Crystal	System	Theory	Remark	Base-10 logarithm of the per-site net rate in s⁻¹ at 150 °C, assuming no competing reactions	Base-10 logarithm of the per-site net rate in s⁻¹ at 250 °C, assuming no competing reactions	Base-10 logarithm of the per-site net rate in s⁻¹ at 350 °C, assuming no competing reactions	Base-10 logarithm of the per-site net rate in s⁻¹ at 450 °C, assuming no competing reactions
bare TiN(100)	reaction SiMe3(NHSiMe3) → hmds* + H* (by N-H scission, with the H going to the surface's N; SiMe3(NHSiMe3) = hexamethyldisilazane), 1.16 nm² cell, gas at 10 Pa	transition-state theory on r2SCAN+rVV10	this method missed its lab check on sticking probabilities; the product can fall back, so it assumes a further step that takes 1 s; with estimated vibrations	-8.3	-9.3	-10.0	-10.4